HSEsol gives Cs2CrClBr5 (space group I4mm) (spin-polarized, FM) a total magnetic moment per atom of 0.22 Bohr magnetons per atom.